Calculated properties

When ScInGe₂O₇ (space group No. 5) (ordered C2 structure with 100% unlike-atom pairs) is calculated with MACE-MPA-0 (machine-learned potential), the V/N is 13.2 Å³ per atom.
When Pd₃Co₅ (space group No. 160) (at 5 gigapascals) is calculated with DFT-PBEsol, the V/N is 12.0 Å³ per atom.
When Cd₆SeTe₅ (space group No. 156) is calculated with Stillinger-Weber (force field), the V/N is 32.9 Å³ per atom.
When Hf6RhPb2 (space group P-62m) (-1% uniaxial strain along [0001]) is calculated with PET-OMAD-S (machine-learned potential), the V/N is 21.1 Å³ per atom.